First-principles data

According to r²SCAN shifted to the HSE06 gap, CaNa2P4O12 (P4/nbm) has an optical absorption edge at 1 μm⁻¹ (direct transitions only) of 8.00 eV, a calculated onset energy in excess of the band gap E_g of 0.49 eV, an optical absorption edge at 10 μm⁻¹ (direct transitions only) of 9.16 eV, a 589 nm absorption coefficient due to k-conserving transitions of 0.00 per μm and a theoretical maximum power conversion efficiency of a 0.5 μm thick solar cell from direct absorption of 0.0 %.
At the r²SCAN+rVV10 shifted to the HSE06 gap level, C13H10BrNO2 (P-1) shows an optical absorption edge at 1 μm⁻¹ (direct transitions only) of 3.01 eV, a calculated onset energy in excess of the band gap E_g of 0.06 eV, an optical absorption edge at 10 μm⁻¹ (direct transitions only) of 3.25 eV, a 589 nm absorption coefficient due to k-conserving transitions of 0.00 per μm and a theoretical maximum power conversion efficiency of a 0.5 μm thick solar cell from direct absorption of 4.2 %.
At the r²SCAN+rVV10 shifted to the HSE06 gap level, KAg2ScCl6 (R3) shows an optical absorption edge at 1 μm⁻¹ (direct transitions only) of 4.15 eV, a calculated onset energy in excess of the band gap E_g of 0.04 eV, an optical absorption edge at 10 μm⁻¹ (direct transitions only) of 4.30 eV, a 589 nm absorption coefficient due to k-conserving transitions of 0.00 per μm and a theoretical maximum power conversion efficiency of a 0.5 μm thick solar cell from direct absorption of 0.0 %.
According to r²SCAN+rVV10 shifted to the HSE06 gap, C8H14CuN4O6 (P21) has an optical absorption edge at 1 μm⁻¹ (direct transitions only) of 4.76 eV, a calculated onset energy in excess of the band gap E_g of 0.59 eV, an optical absorption edge at 10 μm⁻¹ (direct transitions only) of 5.68 eV, a 589 nm absorption coefficient due to k-conserving transitions of 0.00 per μm and a theoretical maximum power conversion efficiency of a 0.5 μm thick solar cell from direct absorption of 0.0 %.
According to r²SCAN+rVV10 shifted to the HSE06 gap, (C4H4N2)(C2I2F4) (P-1) has an optical absorption edge at 1 μm⁻¹ (direct transitions only) of 4.58 eV, a calculated onset energy in excess of the band gap E_g of 0.12 eV, an optical absorption edge at 10 μm⁻¹ (direct transitions only) of 4.99 eV, a 589 nm absorption coefficient due to k-conserving transitions of 0.00 per μm and a theoretical maximum power conversion efficiency of a 0.5 μm thick solar cell from direct absorption of 0.0 %.
According to r²SCAN shifted to the HSE06 gap, ordered SrZr0.25Ti0.75O3 (P4/mmm) has an optical absorption edge at 1 μm⁻¹ (direct transitions only) of 3.83 eV, a calculated onset energy in excess of the band gap E_g of 0.51 eV, an optical absorption edge at 10 μm⁻¹ (direct transitions only) of 4.22 eV, a 589 nm absorption coefficient due to k-conserving transitions of 0.00 per μm and a theoretical maximum power conversion efficiency of a 0.5 μm thick solar cell from direct absorption of 0.2 %.
According to r²SCAN shifted to the HSE06 gap, CuSr2F8 (P-1) has an optical absorption edge at 1 μm⁻¹ (direct transitions only) of 3.06 eV, a calculated onset energy in excess of the band gap E_g of 0.13 eV, an optical absorption edge at 10 μm⁻¹ (direct transitions only) of 3.39 eV, a 589 nm absorption coefficient due to k-conserving transitions of 0.00 per μm and a theoretical maximum power conversion efficiency of a 0.5 μm thick solar cell from direct absorption of 3.8 %.
At the r²SCAN shifted to the HSE06 gap level, anorthite (CaAl2Si2O8) (P-1) shows an optical absorption edge at 1 μm⁻¹ (direct transitions only) of 7.51 eV, a calculated onset energy in excess of the band gap E_g of 0.79 eV, an optical absorption edge at 10 μm⁻¹ (direct transitions only) of 8.36 eV, a 589 nm absorption coefficient due to k-conserving transitions of 0.00 per μm and a theoretical maximum power conversion efficiency of a 0.5 μm thick solar cell from direct absorption of 0.0 %.
At the r²SCAN+U shifted to the HSE06 gap level, TaHfMnO6 (P42nm) shows an optical absorption edge at 1 μm⁻¹ (direct transitions only) of 2.83 eV, a calculated onset energy in excess of the band gap E_g of 0.05 eV, an optical absorption edge at 10 μm⁻¹ (direct transitions only) of 4.27 eV, a 589 nm absorption coefficient due to k-conserving transitions of 0.00 per μm and a theoretical maximum power conversion efficiency of a 0.5 μm thick solar cell from direct absorption of 3.8 %.
At the r²SCAN+rVV10 shifted to the HSE06 gap level, C12H36AgBiI12N4 (P-1) shows an optical absorption edge at 1 μm⁻¹ (direct transitions only) of 2.92 eV, a calculated onset energy in excess of the band gap E_g of 0.00 eV, an optical absorption edge at 10 μm⁻¹ (direct transitions only) of 3.16 eV, a 589 nm absorption coefficient due to k-conserving transitions of 0.00 per μm and a theoretical maximum power conversion efficiency of a 0.5 μm thick solar cell from direct absorption of 5.5 %.
According to r²SCAN+U shifted to the HSE06 gap, CrLi2P2O7 (P21) has an optical absorption edge at 1 μm⁻¹ (direct transitions only) of 4.61 eV, a calculated onset energy in excess of the band gap E_g of 0.21 eV, an optical absorption edge at 10 μm⁻¹ (direct transitions only) of 7.92 eV, a 589 nm absorption coefficient due to k-conserving transitions of 0.00 per μm and a theoretical maximum power conversion efficiency of a 0.5 μm thick solar cell from direct absorption of 0.0 %.
At the r²SCAN shifted to the HSE06 gap level, Bi2TeO6 (P21/c) shows an optical absorption edge at 1 μm⁻¹ (direct transitions only) of 5.03 eV, a calculated onset energy in excess of the band gap E_g of 0.12 eV, an optical absorption edge at 10 μm⁻¹ (direct transitions only) of 5.18 eV, a 589 nm absorption coefficient due to k-conserving transitions of 0.00 per μm and a theoretical maximum power conversion efficiency of a 0.5 μm thick solar cell from direct absorption of 0.0 %.